{"formula": "hydroxylated MgO(111), with 13.1 bridging OH per nm², after adsorbing 4.4 HCl per nm²", "case": "removal of one surface atom as MgCl2(g), 0.92 nm² cell", "xc": "HSE06//r2SCAN+rVV10", "remark": "not checked against measurements; a rebuilt layer, which a real surface needn't reach; an upper bound", "energy required for removal at the least strongly held site found, any ligands being taken from the surface [eV]": 3.19}